Computed values

| crystal | space group | method | result |
|---|---|---|---|
| RbBiMn2Cl8 | P-1 | HSE06 | magnitude of the largest Mn magnetic moment within atomic spheres 4.41 Bohr magnetons |
| CaAlC | R-3m | r²SCAN+rVV10 | shortest Al–C distance 2.08 Å; shortest Ca–C distance 2.69 Å |